DFT results

r2SCAN+rVV10 predicts that Al(NH3)3Cl3 in P-1 has a N–H nearest-neighbor distance of 1.02 angstrom, an Al–N nearest-neighbor distance of 1.98 angstrom, a H–Cl nearest-neighbor distance of 2.29 angstrom and an Al–Cl nearest-neighbor distance of 2.33 angstrom.
r2SCAN meta-GGA gives Al2Ga4Zn5 in C2/m, no. 12 a smallest gallium–gallium separation d_min of 2.53 angstrom, a smallest zinc–zinc separation d_min of 2.60 angstrom, a Zn–Ga nearest-neighbor distance of 2.62 angstrom and a Ga–Al nearest-neighbor distance of 2.71 angstrom.
r2SCAN meta-GGA predicts that Ga4Pt3RhBa2 in P-4m2, no. 115 has a Pt–Ga nearest-neighbor distance of 2.54 angstrom, a Rh–Ga nearest-neighbor distance of 2.54 angstrom and a Ba–Ga nearest-neighbor distance of 3.40 angstrom.
r2SCAN+rVV10 predicts that Ba4SbAs2 in I-42d, no. 122 has a Ba–As nearest-neighbor distance of 3.30 angstrom and a Ba–Sb nearest-neighbor distance of 3.44 angstrom.
r2SCAN meta-GGA gives Fe5Si3 in Pbam, no. 55 a Fe–Si nearest-neighbor distance of 2.35 angstrom and a smallest iron–iron separation d_min of 2.44 angstrom.
r2SCAN meta-GGA gives Na2AsS2 in C2/m, no. 12 an As–S nearest-neighbor distance of 2.22 angstrom and a Na–S nearest-neighbor distance of 2.78 angstrom.
r2SCAN meta-GGA gives EuCs3F6 in R-3m, no. 166 a Eu–F nearest-neighbor distance of 2.23 angstrom and a Cs–F nearest-neighbor distance of 2.92 angstrom.
r2SCAN meta-GGA gives Au2Pd8Se in Imm2, no. 44 a Pd–Se nearest-neighbor distance of 2.39 angstrom, a smallest palladium–palladium separation d_min of 2.74 angstrom and a Pd–Au nearest-neighbor distance of 2.80 angstrom.
r2SCAN meta-GGA gives Ca3Cu8Sn4 in P63mc a smallest copper–copper separation d_min of 2.48 angstrom, a Cu–Sn nearest-neighbor distance of 2.62 angstrom and a Ca–Cu nearest-neighbor distance of 3.14 angstrom.
r2SCAN meta-GGA gives AuRu5Y6 in Immm, no. 71 an Y–Ru nearest-neighbor distance of 2.90 angstrom and an Y–Au nearest-neighbor distance of 3.01 angstrom.
r2SCAN meta-GGA predicts that Al5Ag2Y in Immm, no. 71 has an Ag–Al nearest-neighbor distance of 2.54 angstrom and an Y–Ag nearest-neighbor distance of 3.13 angstrom.
r2SCAN+rVV10 gives MnYKS3 in Cmcm, no. 63 a Mn–S nearest-neighbor distance of 2.34 angstrom, an Y–S nearest-neighbor distance of 2.74 angstrom and a K–S nearest-neighbor distance of 3.21 angstrom.